{"formula": "gas-phase dissociation Ag(PMe3) → Ag + PMe3", "xc": "r2SCAN-D4//ωB97X-D3(BJ)", "remark": "not checked against measurements", "dissociation energy at 0 K [eV]": 0.66}